{"compound": "the gas-phase reaction SiMe3(NEt2) → SiMe2(NEt2) + Me", "method": "a collision-limit estimate on r2SCAN-D4//PBE0-D3(BJ)", "remark": "not checked against measurements", "log10 of an upper bound on the high-pressure rate constant in s⁻¹ at 200 °C": -19.6, "log10 of an upper bound on the high-pressure rate constant in s⁻¹ at 300 °C": -13.0, "log10 of an upper bound on the high-pressure rate constant in s⁻¹ at 400 °C": -8.3}
{"compound": "monolayer H-WSTe (S-W-Te from bottom to top) on monolayer WSe2 with AbA BaB stacking", "system": "atomic planes listed from the bottom, A/B/C for anions, layers strained to share one in-plane unit cell", "method": "rev-vdW-DF2 in Quantum ESPRESSO on VASP's geometries", "remark": "not checked against measurements; a Janus layer's step is sensitive to this code's pseudopotentials", "potential step (top vacuum minus bottom vacuum) [mV]": 1319.6}
{"compound": "pristine Cu(111)", "system": "MoO2Cl2 adsorbed on a full inhibitor layer of acetic acid (bound by AcOH → C2H3O2* + ½ H2; 6.7 per nm²), less one molecule per cell,, surface cell area 1.48 nm²", "method": "r2SCAN+rVV10", "remark": "it binds more strongly between the inhibitors", "shortest Cl–O distance between the molecule and an inhibitor (Cl in the molecule, O in the inhibitor) [Å]": 3.03, "precursor Mo height above the top non-hydrogen atom of the undisturbed layer [Å]": 1.8, "total Bader charge of the adsorbed molecule [e]": -0.23}
{"compound": "pristine Ru(0001)", "system": "reaction [C5H14NSi]* + SiH(NMe2)3 → NMe2* + [C5H14NSi]SiH(NMe2)2* (SiH(NMe2)3 = tris(dimethylamino)silane) at a full inhibitor layer of (dimethylamino)trimethylsilane (bound by SiMe3(NMe2) → SiC5H14N* + ½ H2; 1.9 per nm²), surface cell area 1.57 nm², p = 10 Pa", "method": "transition-state theory on optB88-vdW//r2SCAN+rVV10", "remark": "not checked against measurements; from a constrained structure, not a true saddle; with estimated vibrations", "decadic logarithm of the rate coefficient in s⁻¹ for reaction out of the adsorbed state at 250 °C": -29.8}